Simulation summary

Hg2Ge2SeS (space group Pmm2), 1 + 1 superlattice by PET-OMAD-S+D3(BJ) (machine-learned potential) → E_f -0.16 eV/atom